{"compound": "non-crystalline InGaZnO4 formed by cooling at 270 kelvin per picosecond", "system": "O atom (bonded to 2 In and 2 Zn; 3.98 Å from the defect) at interstitial H (charge +1; as a hydroxyl; nearest metals Ga at 2.4 Å, Zn at 2.5 Å, Zn at 2.6 Å, In at 2.9 Å and Zn at 2.9 Å)", "method": "HSE06 on r2SCAN geometries", "remark": "such values missed their lab check; a learned potential made the glass; includes a lasting rearrangement of the glass", "quadrupole coupling C_Q of ¹⁷O [MHz]": 2.28}
{"compound": "non-crystalline In-Ga oxide of metal composition In:Ga = 1:1", "system": "O atom (bonded to 3 Ga; 3.58 Å from the defect) at interstitial H (charge +1; as a hydroxyl; nearest metals In at 2.7 Å, In at 2.7 Å, Ga at 2.8 Å, In at 2.8 Å and In at 2.9 Å)", "method": "HSE06 on r2SCAN geometries", "remark": "such values missed their lab check; a learned potential made the glass; includes a lasting rearrangement of the glass", "quadrupole coupling C_Q of ¹⁷O [MHz]": 6.22}
{"compound": "a-InGaZnO (In:Ga:Zn = 5:1:6)", "system": "O atom (bonded to 1 In and 2 Zn; 3.80 Å from the defect) at interstitial H (charge -1; as H on metal; nearest metals Zn at 1.6 Å, In at 2.0 Å, Zn at 3.0 Å, Ga at 3.1 Å and Zn at 3.2 Å)", "method": "HSE06 on r2SCAN geometries", "remark": "such values missed their lab check; a learned potential made the glass; usually not the lowest form at this charge", "quadrupole coupling C_Q of ¹⁷O [MHz]": -3.61}
{"compound": "amorphous In-Ga-Zn oxide (In:Ga:Zn = 3:1:2)", "system": "O atom (bonded to 1 In, 1 Ga and 1 Zn at 1.80 to 2.14 Å), defect-free, quenched sample 3", "method": "HSE06 on r2SCAN geometries", "remark": "such values missed their lab check; a learned potential made the glass", "quadrupole coupling C_Q of ¹⁷O [MHz]": 5.11}
{"compound": "a-InGaZnO (In:Ga:Zn = 2:1:3)", "system": "O atom (neighbours Zn at 1.94 Å (which has 4 O), In at 2.15 Å (5 O), Zn at 2.16 Å (5 O), In at 2.24 Å (5 O); 3.34 Å from the defect) at an O vacancy holding one H (charge +1; as H on metal; the missing O was bonded to 1 In and 2 Zn; nearest metals Zn at 2.0 Å, Zn at 2.2 Å, In at 2.5 Å, Zn at 3.0 Å and In at 3.1 Å)", "method": "LAK on r2SCAN geometries", "remark": "such values missed their lab check; a learned potential made the glass", "quadrupole coupling C_Q of ¹⁷O [MHz]": -3.59, "field-gradient asymmetry η": 0.81}
{"compound": "amorphous In-Ga-Zn oxide (In:Ga:Zn = 1:1:2)", "system": "O atom (bonded to 1 In and 2 Zn; 3.49 Å from the defect) at interstitial H (charge +1; as a hydroxyl; nearest metals In at 2.5 Å, Zn at 2.5 Å, In at 2.7 Å, In at 2.7 Å and Zn at 2.7 Å)", "method": "r2SCAN", "remark": "such values missed their lab check; a learned potential made the glass", "quadrupole coupling C_Q of ¹⁷O [MHz]": -2.06, "field-gradient asymmetry η": 0.42}
{"compound": "amorphous In-Ga-Zn oxide (In:Ga:Zn = 2:1:1)", "system": "O atom (bonded to 1 Ga and 2 Zn; 3.82 Å from the defect) at an O vacancy (charge +2; the missing O was bonded to 3 In; nearest metals In at 2.2 Å, In at 2.5 Å, Ga at 2.7 Å, Zn at 2.7 Å and Zn at 2.8 Å)", "method": "r2SCAN", "remark": "such values missed their lab check; a learned potential made the glass; includes a lasting rearrangement of the glass", "quadrupole coupling C_Q of ¹⁷O [MHz]": 4.78, "field-gradient asymmetry η": 0.65}
{"compound": "a-InGaZnO (In:Ga:Zn = 2:2:1)", "system": "O atom (bonded to 2 In and 2 Ga; 3.15 Å from the defect) at interstitial H (charge -1; as H on metal; nearest metals Zn at 1.6 Å, In at 1.9 Å, In at 3.0 Å, Zn at 3.3 Å and Zn at 3.3 Å)", "method": "LAK on r2SCAN geometries", "remark": "such values missed their lab check; a learned potential made the glass; usually not the lowest form at this charge; includes a lasting rearrangement of the glass", "quadrupole coupling C_Q of ¹⁷O [MHz]": -1.82}
{"compound": "a-InGaZnO (In:Ga:Zn = 2:1:2)", "system": "O atom (bonded to 1 In, 1 Ga and 1 Zn; 3.28 Å from the defect) at an O vacancy (charge 0; the missing O was bonded to 1 In, 1 Ga and 1 Zn; nearest metals Ga at 1.6 Å, Zn at 1.6 Å, In at 2.0 Å, In at 3.5 Å and Ga at 3.6 Å)", "method": "LAK on r2SCAN geometries", "remark": "such values missed their lab check; a learned potential made the glass; the sign means little, as η is near 1", "quadrupole coupling C_Q of ¹⁷O [MHz]": 3.60}
{"compound": "amorphous In-Ga oxide (In:Ga = 3:1)", "system": "O atom (bonded to 1 In and 2 Ga; 2.84 Å from the defect) at an O vacancy holding one H (charge -1; as H on metal; the missing O was bonded to 3 In and 1 Ga; nearest metals Ga at 1.3 Å, In at 1.7 Å, In at 2.6 Å, In at 2.6 Å and In at 3.7 Å)", "method": "LAK on r2SCAN geometries", "remark": "such values missed their lab check; a learned potential made the glass; metals trap two of the electrons, and in HSE06 such forms are almost never as stable as charge +1", "quadrupole coupling C_Q of ¹⁷O [MHz]": 5.39}
{"compound": "a-InGaZnO (In:Ga:Zn = 4:2:3)", "system": "O atom (bonded to 1 In and 2 Ga; 2.81 Å from the defect) at interstitial H (charge -1; as a hydroxyl; nearest metals In at 2.4 Å, In at 2.5 Å, Ga at 2.9 Å, Ga at 2.9 Å and In at 3.1 Å)", "method": "HSE06 on r2SCAN geometries", "remark": "such values missed their lab check; a learned potential made the glass; it may ionize in a larger cell; metals trap two of the electrons, and in HSE06 such forms are almost never as stable as charge +1; includes a lasting rearrangement of the glass", "quadrupole coupling C_Q of ¹⁷O [MHz]": 6.10}
{"compound": "non-crystalline In-Zn oxide of metal composition In:Zn = 1:3", "system": "O atom (bonded to 1 In and 3 Zn; 3.07 Å from the defect) at interstitial H (charge -1; as H on metal; nearest metals Zn at 1.6 Å, Zn at 1.8 Å, Zn at 1.8 Å, Zn at 2.5 Å and Zn at 3.3 Å)", "method": "LAK on r2SCAN geometries", "remark": "such values missed their lab check; a learned potential made the glass; usually not the lowest form at this charge", "quadrupole coupling C_Q of ¹⁷O [MHz]": 2.48}